With LDA, we obtain for a neutral carbon vacancy defect (site 1 of 5) in Si6C5Ge in P1, No. 1 (24-atom cell) an average DOS within approximately ±0.4 eV of the Fermi level of 0.087 states/eV per atom.

Calculations on Ag substituting for Au in AuLi3 in Fm-3m (1 in 8) with r2SCAN yield an average DOS within approximately ±0.4 eV of the Fermi level of 0.315 states/eV per atom.